First-principles data

formula & symmetry & functional & result \\
\hline
orthorhombic Mg$_{5}$NiAu$_{6}$ & Immm & r²SCAN & unscreened intraband plasma energy 6.34 eV; smallest principal value of unscreened ħω_p 6.08 eV; plasmonic quality factor −ε$_{1}$/ε$_{2}$ at 633 nm 1.1; percentage of solar radiation absorbed by an opaque slab 22 %; daylight transmittance of a 10 nm film 21 %; hyperbolic bandwidth 0.00 eV \\
monoclinic La$_{2}$Cu$_{7}$Zn$_{2}$Al & P2/m & r²SCAN & unscreened intraband plasma energy 4.33 eV; smallest principal value of unscreened ħω_p 3.62 eV; position of the lowest plasmon resonance 12.44 eV; plasmonic quality factor −ε$_{1}$/ε$_{2}$ at 633 nm 1.1; percentage of solar radiation absorbed by an opaque slab 32 %; daylight transmittance of a 10 nm film 40 % \\
BaIrSn5 & P4/mmm & r²SCAN & unscreened intraband plasma energy 3.53 eV; smallest principal value of unscreened ħω_p 3.33 eV; position of the lowest plasmon resonance 12.83 eV; percentage of solar radiation absorbed by an opaque slab 39 %; daylight transmittance of a 10 nm film 18 %; hyperbolic bandwidth 0.00 eV \\
tetragonal FeNi$_{3}$Pt$_{4}$ & I4/mmm & r²SCAN & unscreened intraband plasma energy 6.11 eV; smallest principal value of unscreened ħω_p 5.53 eV; plasmonic quality factor −ε$_{1}$/ε$_{2}$ at 633 nm 0.35; percentage of solar radiation absorbed by an opaque slab 30 %; daylight transmittance of a 10 nm film 15 %; hyperbolic bandwidth 0.00 eV \\
tetragonal Ni$_{8}$Ga & I4/mmm & r²SCAN & unscreened intraband plasma energy 5.66 eV; smallest principal value of unscreened ħω_p 5.60 eV; position of the lowest plasmon resonance 11.81 eV; plasmonic quality factor −ε$_{1}$/ε$_{2}$ at 633 nm 0.53; percentage of solar radiation absorbed by an opaque slab 29 %; daylight transmittance of a 10 nm film 22 % \\
monoclinic Au$_{8}$In$_{3}$ & C2/m & r²SCAN & unscreened intraband plasma energy 7.26 eV; smallest principal value of unscreened ħω_p 6.88 eV; plasmonic quality factor −ε$_{1}$/ε$_{2}$ at 633 nm 1.3; percentage of solar radiation absorbed by an opaque slab 21 %; daylight transmittance of a 10 nm film 27 %; hyperbolic bandwidth 0.00 eV \\
tetragonal Hf$_{2}$Ni$_{4}$AlSi$_{3}$ & P$\bar{4}$m2 & r²SCAN & unscreened intraband plasma energy 4.54 eV; position of the lowest plasmon resonance 18.97 eV; percentage of solar radiation absorbed by an opaque slab 46 %; daylight transmittance of a 10 nm film 31 %; hyperbolic bandwidth 0.00 eV; ⟨ε$_{2}$^inter⟩ (800–2500 nm) 27 \\
orthorhombic Mg$_{3}$AgZn$_{2}$ & Cmmm & r²SCAN & unscreened intraband plasma energy 7.81 eV; smallest principal value of unscreened ħω_p 7.70 eV; position of the lowest plasmon resonance 10.89 eV; plasmonic quality factor −ε$_{1}$/ε$_{2}$ at 633 nm 2.2; percentage of solar radiation absorbed by an opaque slab 15 %; daylight transmittance of a 10 nm film 21 % \\
tetragonal CoPt & I4$_{1}$/amd & r²SCAN & unscreened intraband plasma energy 6.12 eV; smallest principal value of unscreened ħω_p 5.91 eV; plasmonic quality factor −ε$_{1}$/ε$_{2}$ at 633 nm 0.35; percentage of solar radiation absorbed by an opaque slab 31 %; daylight transmittance of a 10 nm film 17 %; hyperbolic bandwidth 0.00 eV \\
orthorhombic MgAg$_{5}$ & Cmmm & r²SCAN & unscreened intraband plasma energy 8.47 eV; smallest principal value of unscreened ħω_p 8.37 eV; position of the lowest plasmon resonance 7.25 eV; plasmonic quality factor −ε$_{1}$/ε$_{2}$ at 633 nm 8.4; percentage of solar radiation absorbed by an opaque slab 10 %; daylight transmittance of a 10 nm film 56 % \\
tetragonal La$_{2}$BiSb$_{4}$ & P$\bar{4}$m2 & r2SCAN+rVV10 & unscreened intraband plasma energy 3.16 eV; smallest principal value of unscreened ħω_p 1.23 eV; position of the lowest plasmon resonance 14.32 eV; percentage of solar radiation absorbed by an opaque slab 45 %; daylight transmittance of a 10 nm film 30 %; hyperbolic bandwidth 0.00 eV \\
tetragonal Ni$_{8}$In$_{2}$As & P4/mmm & r²SCAN & unscreened intraband plasma energy 2.86 eV; position of the lowest plasmon resonance 14.66 eV; plasmonic quality factor −ε$_{1}$/ε$_{2}$ at 633 nm 0.62; percentage of solar radiation absorbed by an opaque slab 35 %; daylight transmittance of a 10 nm film 29 %; hyperbolic bandwidth 0.00 eV \\
Cu₃CeLi₄F₁₂ & Im-3, #204 & r2SCAN+U & unscreened intraband plasma energy 0.16 eV; onset of interband transitions 4.67 eV; percentage of solar radiation absorbed by an opaque slab 94 %; daylight transmittance of a 10 nm film 99 %; ⟨ε$_{2}$^inter⟩ (800–2500 nm) 0.00 \\
rhombohedral LaPd$_{4}$CuSb$_{2}$ & R$\bar{3}$m & r²SCAN & unscreened intraband plasma energy 4.21 eV; smallest principal value of unscreened ħω_p 1.99 eV; position of the lowest plasmon resonance 12.25 eV; plasmonic quality factor −ε$_{1}$/ε$_{2}$ at 633 nm 0.24; percentage of solar radiation absorbed by an opaque slab 41 %; daylight transmittance of a 10 nm film 35 % \\
PrRhGe & Pnma & r²SCAN & unscreened intraband plasma energy 3.34 eV; smallest principal value of unscreened ħω_p 3.01 eV; position of the lowest plasmon resonance 14.71 eV; percentage of solar radiation absorbed by an opaque slab 45 %; daylight transmittance of a 10 nm film 28 %; hyperbolic bandwidth 0.00 eV \\
Y3Ni2B2N3 & I4/mmm & r²SCAN & unscreened intraband plasma energy 3.61 eV; smallest principal value of unscreened ħω_p 2.39 eV; position of the lowest plasmon resonance 14.27 eV; percentage of solar radiation absorbed by an opaque slab 60 %; daylight transmittance of a 10 nm film 51 %; hyperbolic bandwidth 0.00 eV \\
orthorhombic La$_{5}$In & Cmmm & r²SCAN & unscreened intraband plasma energy 3.35 eV; smallest principal value of unscreened ħω_p 3.20 eV; position of the lowest plasmon resonance 9.80 eV; plasmonic quality factor −ε$_{1}$/ε$_{2}$ at 633 nm 0.77; percentage of solar radiation absorbed by an opaque slab 29 %; daylight transmittance of a 10 nm film 22 % \\
tetragonal Zr$_{2}$AgZn$_{2}$ & P4/mbm & r²SCAN & unscreened intraband plasma energy 2.85 eV; smallest principal value of unscreened ħω_p 2.36 eV; position of the lowest plasmon resonance 14.68 eV; plasmonic quality factor −ε$_{1}$/ε$_{2}$ at 633 nm 0.19; percentage of solar radiation absorbed by an opaque slab 43 %; daylight transmittance of a 10 nm film 26 % \\
tetragonal Cu$_{2}$Si & I4$_{1}$/amd & r²SCAN & unscreened intraband plasma energy 6.62 eV; smallest principal value of unscreened ħω_p 6.09 eV; position of the lowest plasmon resonance 18.35 eV; plasmonic quality factor −ε$_{1}$/ε$_{2}$ at 633 nm 0.74; percentage of solar radiation absorbed by an opaque slab 28 %; daylight transmittance of a 10 nm film 24 % \\
NbPt5Al4 & Pmmm & r²SCAN & unscreened intraband plasma energy 6.04 eV; smallest principal value of unscreened ħω_p 5.12 eV; position of the lowest plasmon resonance 20.47 eV; plasmonic quality factor −ε$_{1}$/ε$_{2}$ at 633 nm 0.76; percentage of solar radiation absorbed by an opaque slab 35 %; daylight transmittance of a 10 nm film 35 % \\
tetragonal Ca$_{2}$Cu$_{3}$ZnGe$_{4}$ & P$\bar{4}$m2 & r²SCAN & unscreened intraband plasma energy 5.22 eV; smallest principal value of unscreened ħω_p 3.97 eV; position of the lowest plasmon resonance 14.54 eV; plasmonic quality factor −ε$_{1}$/ε$_{2}$ at 633 nm 0.55; percentage of solar radiation absorbed by an opaque slab 39 %; daylight transmittance of a 10 nm film 46 % \\
La2AgO4 & I4/mmm & r²SCAN & unscreened intraband plasma energy 3.39 eV; smallest principal value of unscreened ħω_p 0.05 eV; position of the lowest plasmon resonance 1.79 eV; onset of interband transitions 3.62 eV; transparency window width above the plasmon energy 1.83 eV; percentage of solar radiation absorbed by an opaque slab 64 % \\
monoclinic Sc$_{6}$AsP$_{5}$ & C2/m & r²SCAN & unscreened intraband plasma energy 2.69 eV; position of the lowest plasmon resonance 0.64 eV; transparency window width above the plasmon energy 0.25 eV; percentage of solar radiation absorbed by an opaque slab 58 %; daylight transmittance of a 10 nm film 32 %; hyperbolic bandwidth 0.00 eV \\
tetragonal Y$_{2}$Pd$_{9}$Zn & P4/mmm & r²SCAN & unscreened intraband plasma energy 3.48 eV; smallest principal value of unscreened ħω_p 2.58 eV; position of the lowest plasmon resonance 9.51 eV; percentage of solar radiation absorbed by an opaque slab 45 %; daylight transmittance of a 10 nm film 20 %; hyperbolic bandwidth 0.00 eV \\